Computed values

TiSnSe4 [P2/m, No. 10] was studied in PBE+D3(BJ) (remark: without LO-TO splitting), where its highest-frequency Γ mode without LO–TO splitting equals 273 cm-1. Within MACE-MPA-0 (machine-learned potential), Co3Ni2Si10 [C2/m, No. 12] (remark: without LO-TO splitting) is found to have a highest-frequency Γ mode without LO–TO splitting of 360 cm-1. LiHgP [F-43m, No. 216] ((111) plane strained biaxially by +2%) was studied in PBE+D3(BJ) (remark: without LO-TO splitting), where its highest-frequency Γ mode without LO–TO splitting equals 271 cm-1. Within PBEsol, CsCl-type MgAg (remark: without LO-TO splitting) is found to have a highest-frequency Γ mode without LO–TO splitting of 210 cm-1.